First-principles data

r²SCAN+rVV10 gives MgGa2Se2S2 in R-3m an electron band mass of 0.18 m_0. DFT (r2SCAN) predicts that Ba2AgScO4 in P4/mmm has a C11 of 171 GPa, a C12 of 52.2 GPa, a C13 of 45.7 GPa, a C33 of 193 GPa, a C44 of 15.2 GPa and a C66 of 58.3 GPa.